Computed values

* monoclinic Ga2InN3 (space group Cm, No. 8), lead dopant on an indium site (site 1 of 2), 1/4 substitution: PW91 (remark: doubtful: it includes the strain energy of another functional's geometry) ΔE_sub 2.21 eV
* rhombohedral AgZr (space group R-3m, No. 166), hafnium dopant on a zirconium site, 1/16 substitution: PBEsol ΔE_sub 0.13 eV
* orthorhombic Ru3YB2 (space group Cmmm, No. 65), strontium dopant on an yttrium site, doped at 1 in 6, biaxially strained by -1.6% in the (10-10) plane: PET-OMAD-S (machine-learned potential) ΔE_sub 1.74 eV
* monoclinic ordered TiGe0.75Si1.25 (space group C2, No. 5), antimony dopant on a germanium site (site 2 of 3), 1/9 substitution: LDA (remark: doubtful: it includes the strain energy of another functional's geometry) ΔE_sub 0.74 eV
* monoclinic ordered Ge0.375Si0.625 (space group Pm, No. 6), arsenic dopant on a silicon site (site 1 of 5), 1/20 substitution: AM05 (remark: doubtful: it includes the strain energy of another functional's geometry) ΔE_sub 0.58 eV
* rhombohedral ordered KTa0.5Nb0.5O3 (space group R3m, No. 160), hafnium dopant on a niobium site, 1/4 substitution: PBE (remark: doubtful) ΔE_sub -0.18 eV
* trigonal GaSb (space group P3m1, No. 156), magnesium dopant on a gallium site, 1/18 substitution: PET-OMAD-S (machine-learned potential) ΔE_sub 0.22 eV
* trigonal SnHfSSe3 (space group P3m1, No. 156), tellurium dopant on a sulfur site, 1/4 substitution: PBE (remark: doubtful: it includes the strain energy of another functional's geometry) ΔE_sub 0.50 eV
* tetragonal Al4CuPt (space group I422, No. 97), silicon dopant on an aluminum site, 1/16 substitution: PET-OMat-S (machine-learned potential) ΔE_sub 0.39 eV
* orthorhombic Zn2MgO3 (space group Cmc21, No. 36), gallium dopant on a zinc site (site 2 of 2), 1/8 substitution: r2SCAN+rVV10 (remark: doubtful: it includes the strain energy of another functional's geometry) ΔE_sub 0.33 eV
* trigonal ordered Sn0.125Ge0.75Si0.125 (space group P3m1, No. 156), gallium dopant on a tin site, 1/4 substitution: r²SCAN ΔE_sub -0.43 eV
* rhombohedral ordered W0.5Mo0.5S2 (space group R3m, No. 160), antimony dopant on a sulfur site (site 4 of 4), 1/16 substitution: PBE+D3(BJ) ΔE_sub 2.46 eV
* trigonal Ta2N (space group P-3m1, No. 164), selenium dopant on a nitrogen site, 1/9 substitution: MACE-MPA-0 (machine-learned potential) ΔE_sub 3.72 eV
* trigonal Ge2SbAsTe5 (space group P3m1, No. 156), indium dopant on a germanium site (site 2 of 2), 1/8 substitution: r²SCAN (remark: doubtful: it includes the strain energy of another functional's geometry) ΔE_sub -0.62 eV
* orthorhombic ordered Ta0.5Nb0.5N (space group Cmc21, No. 36), molybdenum dopant on a tantalum site, 1/8 substitution: r2SCAN+D3(BJ)+SOC (remark: doubtful: it includes the strain energy of another functional's geometry) ΔE_sub 1.57 eV
* hexagonal AcN (space group P63mc, No. 186), oxygen dopant on a nitrogen site, 1/24 substitution: r²SCAN ΔE_sub -3.36 eV
* orthorhombic ordered Zr0.5Ti0.5Si2 (space group F222, No. 22), tantalum dopant on a zirconium site, 1/6 substitution: PET-OMAD-S (machine-learned potential) ΔE_sub -0.04 eV
* tetragonal Na2KBN2 (space group I4/mmm, No. 139), lead dopant on a sodium site, 1/10 substitution: MACE-MPA-0 (machine-learned potential) ΔE_sub 2.31 eV
* InGa3Sb4 (space group R3m), Te substituting for Sb (site 2 of 4), 1 in 16: PBE (remark: doubtful) ΔE_sub -0.07 eV
* cubic Pd (space group Fm-3m, No. 225), substitutional platinum, 1/27 substitution: PBEsol ΔE_sub -0.11 eV
* SiO2 (space group C2), Ga substituting for Si (site 2 of 3), 1 in 8: PBEsol (remark: doubtful: it includes the strain energy of another functional's geometry) ΔE_sub 5.86 eV
* trigonal InAgAu3 (space group P3m1, No. 156), tin dopant on an indium site, 1/6 substitution: PBE ΔE_sub 0.08 eV
* hexagonal TaMoS2Se2 (space group P-6m2, No. 187), chlorine dopant on a sulfur site, 1/8 substitution: rev-vdW-DF2 (remark: doubtful: it includes the strain energy of another functional's geometry) ΔE_sub -0.54 eV
* rhombohedral In2Sc2YN5 (space group R3m, No. 160), titanium dopant on an yttrium site, 1/4 substitution: PBE ΔE_sub 0.68 eV